DFT results

formula & space group & system & measured & method & remark & result \\
\hline
rhombohedral Ru-Cu compound Ru2Cu3 & No. 166 & - & - & PBEsol & - & volume 12.4 Å³/atom \\
orthorhombic Al4NAs3 & No. 38 & P = 2 GPa & - & r²SCAN & - & longest distance from Al to its first shell of neighbours 2.342 Å; change in volume -2.175 % \\
rhombohedral lanthanum iron oxide (LaFeO3) & No. 167 & - & LaFeO3 (orthorhombic perovskite, Pnma): saturation moment per atom 0.0088 μB (single crystal, in a saturating field, weak ferromagnetic moment of canted antiferromagnet, bulk) & PBEsol & - & magnetic moment 0.59 μB/atom \\
tetragonal Nb-Mn-Au compound Nb5MnAu4 & No. 123 & - & - & HSE06 & - & formation energy 0.08 eV/atom \\
tetragonal CuEuSCl & No. 129 & - & - & PBEsol & - & density 6.181 g/cm³; mean distance to the nearest neighbour 2.624 Å; lattice constant a 4.269 Å; lattice constant c 8.344 Å; mean distance from the Cl site to its 8 nearest neighbours 2.924 Å \\
La2TiZnAs2O2 & P-4m2 & -1.5% uniaxial strain along [100] & - & r²SCAN & - & volume 19.1 Å³/atom \\
trigonal Bi4As2Se3 & No. 164 & - & - & LDA & - & calculated band gap 0.27 eV \\
weberite-type NbLa3O7 & No. 62 & - & - & r²SCAN & - & lowest optical phonon at the zone centre (negative if imaginary) 31.49 cm⁻¹; mean electronic relative permittivity 4.579; long-wavelength refractive index (mean over directions) 2.140 \\
rhombohedral silver hafnium tungsten oxide (Ag2HfWO6) & No. 146 & - & - & r²SCAN & doubtful & hole mass (harmonic mean over directions) 2.120 m_e \\
Ga4NAs2P & R3m & at 5 GPa & - & PET-OMAD-S (machine-learned potential) & - & volume 18.0 Å³/atom \\
tetragonal barium zirconium titanium oxide (Ba4Zr3TiO12) & No. 123 & P = 8 GPa & - & rigid-ion Morse (force field) & - & volume 13.7 Å³/atom \\
In4AlP4As & R3m & +1% biaxial strain in the (11-20) plane & - & PBEsol & - & calculated band gap 0.31 eV \\